DFT results

Calculations on trichloro(cyclopentadienyl)hafnium adsorbed on a full inhibitor layer of bis(dimethylamino)dimethylsilane (bound by SiMe2(NMe2)2 + H* → SiC4H12N* + C2H7N; 1.7 per nm²), less one molecule per cell, on amorphous HfO2 with 6.7 OH per nm² (1.19 nm² cell, gas at 10 Pa) with transition-state theory on HSE06-D3(BJ)//r2SCAN+rVV10 (remark: not checked against measurements; one patch of a glass that a learned potential made; with estimated vibrations) yield a log10 of the equilibrium fractional coverage by the intact molecule at 250 °C, ignoring reactions of -0.8.
Calculations on the gas-phase dissociative ionization e⁻ + InMe(OtBu) → InMe⁺ + OtBu + 2 e⁻ with PBE0-D3(BJ)//ωB97X-D3(BJ) (remark: not checked against measurements) yield a reaction threshold energy from thermochemistry at 0 K of 9.19 eV.